With HISS, we obtain for the point defect V_Mg^× in cubic Sr3MgP (space group Pm-3m) (periodic cell with 40 atoms) a density of states within about 0.4 eV of the Fermi level of 0.693 states/eV per atom.
Calculations on the point defect Zr_Al^× (next to 9 Al, 4 Cu and 1 Zr) in monoclinic ZrCu5Al7 (space group C2) (periodic cell with 26 atoms) with hybrid DFT (HSE06) yield a density of states within about 0.4 eV of the Fermi level of 0.258 states/eV per atom.